With r2SCAN+SOC, we obtain for KCuTe (potassium copper telluride) (P-6m2) a directionally averaged hole effective mass (harmonic mean) of 0.248 mₑ.